Simulation summary

At the r2SCAN level, Nb₅CN₄ in P6̄m2 shows a 300 K lattice-scattering resistivity in the basal plane of 17.37 uOhm cm, a phonon resistivity ρph parallel to c at T = 300 K of 60.80 uOhm cm, an electron-phonon coupling parameter of 0.223 and an electron mean free path (EMFP) at 300 K of 10.11 nm.